{"compound": "tetragonal CuPtCd4", "space_group": "P4/mmm", "method": "r2SCAN+SOC", "remark": "doubtful", "energy relative to the composition-weighted average of PtCd2 and CuCd2 in their Fm-3m forms [meV/atom]": 5.014}